DFT results

Task: estimate the r²SCAN with semicore states result for an O atom (bonded to 3 In and 1 Zn at 1.98 to 2.22 Å) in a-InGaZnO (In:Ga:Zn = 10:1:1) (quenched sample no. 3, free of defects) (remark: such values missed their lab check; a learned potential made the glass; the sign means little, as η is near 1).
Answer: electric quadrupole coupling constant C_Q of the O-17 nucleus -1.23 MHz